Computed values

- rhombohedral KIrF6 (space group R-3m, rhombohedral), (11-20)-oriented surface, 11.4 Å thick layer: PBEsol max. atomic spin moment ms 1.008 Bohr magnetons